DFT results

[DFT (LDA)] PdSn2 (space group Fm-3m): softest optical mode frequency at q = 0 (negative if unstable) = 135.3 cm-1
[GAM] In3AlAs2Sb2 (space group P3m1, trigonal), ε = +2% along [0001], all other strain components zero (remark: without LO-TO splitting): highest Γ-point phonon frequency = 296 cm-1
[SOGGA] CdMg3ZnS2Te3 (space group Cm, monoclinic): cell volume per atom = 27.6 Å³/atom
[DFT-PBEsol] CuAgCd2Ga2Se6 (space group P1, triclinic): S-wave velocity of the polycrystalline material = 1.844 km s⁻¹, Θ_D (elastic) = 212.4 K
[DFT (r2SCAN)] Nb5Pt (space group Cmmm): density = 10.48 g/cm^3, mean nearest-neighbour distance = 2.793 Å, a-axis lattice constant = 4.626 Å, b-axis lattice constant = 13.54 Å, c-axis length = 3.335 Å, average distance from the Nb site to the atoms in its nearest-neighbour shell = 2.994 Å
[rVV10] Pb2TeBrCl (space group C2/m): cell volume per atom = 34.2 Å³/atom
[DFT-PBEsol] orthorhombic perovskite LaInO3, -2.25% axial strain in the [100] direction: softest optical mode frequency at q = 0 (negative if unstable) = 66.12 cm-1, direction-averaged optical dielectric constant = 4.936, static refractive index n(0) averaged over directions = 2.222
[DFT (r2SCAN)] ordered In0.2Al0.8N (space group R-3m, rhombohedral): a-axis lattice constant = 2.941 Å, c-axis length = 36.41 Å, density = 5.346 g/cm^3, mean nearest-neighbour distance = 2.064 Å, distance from nitrogen to the closest atom in its first coordination shell = 2.028 Å, first-shell N bond distance (max.) = 2.252 Å
[DFT (LDA)] Zn4SSe2Te (space group I-42m): formation energy = -0.67 eV atom⁻¹
[mBEEF] Cu2As (space group P4/nmm, tetragonal): electronic DOS in a window of about ±0.2 eV centered on the Fermi energy = 0.326 states/eV per atom
[r2SCAN+rVV10] TaCoNiCu (space group Pmmm, orthorhombic): cell volume per atom = 12.2 Å³/atom
[DFT-PBEsol] Zr8Pt2AgAu (space group I4/mmm, tetragonal), under biaxial strain of -0.8% in the (100) plane: electronic DOS in a window of about ±0.4 eV centered on the Fermi energy = 0.652 states/eV per atom, strain energy = 1.383 meV atom⁻¹, avg. in-plane stress (+ = tension) = -1.407 GPa
[DFT-PBEsol] Cs2Te5 (space group C2/m, monoclinic): calculated bandgap energy = 0.22 eV
[DFT (r2SCAN)] PtNiGe2Si2 (space group R-3m, rhombohedral): a-axis lattice constant = 4.059 Å, c-axis length = 19.80 Å, density = 8.027 g/cm^3, mean nearest-neighbour distance = 2.442 Å, distance from silicon to the closest atom in its first coordination shell = 2.411 Å, first-shell Si bond distance (max.) = 2.506 Å
[hybrid DFT (HSE06)] TiIrCuGa (space group F-43m, cubic): calculated bandgap energy = 0.00 eV
[DFT (r2SCAN)] Sc3Sb2 (space group R-3m) (remark: without LO-TO splitting): highest Γ-point phonon frequency = 287 cm-1